First-principles data

Compound & Space group & System & Functional & Theoretical direct band gap [eV] \\
\hline
ordered Sn₀.₇₅Ge₀.₂₅O₂ & C2/m, #12 & - & HSE06@PBE & 2.313 \\
lead metasilicate & Pm3̄m, #221 & +1.6% biaxial strain in the (111) plane & PBE+D3(BJ) & 2.852 \\
MgCdTe2 & R3m & - & HSE06 & 2.046 \\
CdHgC₂O₆ & R3̄, #148 & +4.5% biaxial strain in the (0001) plane & PW91 & 2.183 \\